vdW-DF2 gives Ag_Pt in triclinic Zn3PtCa3 (P-1) (on 1 of 4 sublattice sites) a N(E) within ~0.4 eV of E_F of 0.645 states/eV per atom.